Compound	Space group	System	Functional	Remark	Result	measured
HfW2VO8	P2/m	-	MACE-MPA-0 (machine-learned potential)	-	volume 12.1 Å³ per atom	-
HfCoGe	Pnma	-	PBE	-	formation energy -0.67 eV per atom	-
CdHgSTe	P3m1	+1.6% biaxial strain in the (0001) plane, other dimensions held	PBEsol	without LO-TO splitting	highest zone-center phonon frequency 247 cm⁻¹	-
Ta3Mo3ZnGe	R3	+2.4% uniaxial strain parallel to [0001]	PBE	-	computed band gap 0.00 eV	-
KLiTa2O6	R3	-1.2% biaxial strain in the (0001) plane	rev-vdW-DF2	-	mean electron effective mass 0.76 electron masses	-
YTaO4	P-4m2	pressure: 5 GPa	PBEsol	-	change in volume -2.502 %	-
PtGaAl	R-3m	-	PBEsol	-	formation energy -0.73 eV per atom	-
TiPdTe2S2	P2/m	-	PET-OMat-S (machine-learned potential)	-	lowest optical phonon at the zone centre (negative if imaginary) -70.04 cm⁻¹	-
V3RhSi2Ge	Pnma	-	PBE	-	largest spin moment on one atom 0.000 μB	-
Rb2PdTe2	Immm	+3% biaxial strain in the (001) plane	LDA	-	volume 33.7 Å³ per atom	-
Sr6Mn2Rh3O15	R32	-	r²SCAN	-	largest spin moment on one atom 2.760 μB	-
CdZnO2	P3m1	+0.75% biaxial strain in the (0001) plane	LDA	-	volume 13.5 Å³ per atom	-
Sc2O3	R-3c	-3% uniaxial strain parallel to [1-100]	PBEsol	-	lowest optical phonon at the zone centre (negative if imaginary) 203.1 cm⁻¹	-
WNbSi2	Pmc21	-	r²SCAN	-	density 9.380 g/cm³; mean distance to the nearest neighbour 2.514 Å; lattice constant a 4.070 Å; lattice constant b 4.816 Å; lattice constant c 6.013 Å; mean distance from the Nb site to its 7 nearest neighbours 2.607 Å	-
TiNb2MoN4	P3m1	-0.5% (11-20) biaxial strain	PET-MAD-S 1.6 (machine-learned potential)	-	volume 10.3 Å³ per atom	-
AlGaN2	P3m1	-	HSE06	-	computed smallest direct gap 4.012 eV	-
ZrMo3C2N2	P-3m1	+3% (11-20) biaxial strain	PET-OMAD-S (machine-learned potential)	-	volume 11.1 Å³ per atom	-
BaCaTi2O6	P4/mmm	-	r²SCAN	doubtful	hole mass (harmonic mean over directions) 1.216 m_e	-
GaAlPSb	Pmm2	-	PBEsol	-	shear modulus (Hill average) 37.15 GPa; Young's modulus (Hill average) 93.82 GPa	-
PtZrSSe3	-	freestanding sheet, biaxially strained in plane by -0.75%	PBEsol	doubtful	electron affinity 4.78 eV	-
cubic BaTiO3	-	-	PBEsol	-	transverse speed of sound in a polycrystal 4.342 km/s; elastic Debye temperature 617.0 K	BaTiO3 (P4mm): transverse speed of sound 2.9 km/s
Ta6HfSiC4	P-6m2	-	PBE	-	formation energy -0.53 eV per atom	-
In4TeSeS2	P3m1	-	rVV10	without LO-TO splitting	highest zone-center phonon frequency 246 cm⁻¹	-
Fe3Ni3Se4	Cm	-	PBEsol	-	formation energy -0.07 eV per atom	-